compound & case & theory & remark & result \\
\hline
reaction Si(OH)3-SiH2OH + H2O (Si-Si cleavage, aqueous, Si cluster model) & 3 further explicit waters, in pure water, associative path & ωB97M-V/SMD//B3LYP-D4 & this method missed its lab check; in ωB97M-V/SMD it lies below a neighboring minimum, so is no barrier from that side & relative Gibbs free energy of TS1 (Si-O bond forming and 2 H transfers, 25 °C, separated reactants set to zero) 84.6 kJ/mol; ΔG(separated reactants → TS2) at 25 °C (H transfer) 84.2 kJ/mol \\
Ge-doped rutile TiO2 (1 Ge replacing Ti in 8 formula units) & (110) film clamped to the lattice of RuO2, space group Cm, the ideal rutile cell's axes a ≤ b & DFT (PBEsol) & not checked against measurements; for one orientation of the dopants; undoped rutile TiO2 comes out much too soft; includes local shifts around the defects & polar displacement parallel to a averaged over titanium sites 0.008 Å; average b-axis polar displacement of titanium atoms 0.008 Å; mean Ti polar displacement along the c axis 0.050 Å \\